Computed values

When a surface Co atom (bonded to 9 Co, and to O of the adsorbate; 0.1 Å above the adsorbate-free surface's top heavy atom; one of 2 alike) beside intact adsorbed EtCOOH on bare Co(0001) surface (adsorbed at a surface density of 1.19 × 10¹⁴ per cm²) is calculated with r2SCAN ΔSCF on r2SCAN+rVV10 geometries (remark: its lab check passed, but had no case like this; its calibration, in a metal, may not carry over; about the mean of a spin-split line), the binding energy of the Co 2p3/2 photoemission line (zero at the Fermi level, calibrated using one measured line) is 778.25 eV.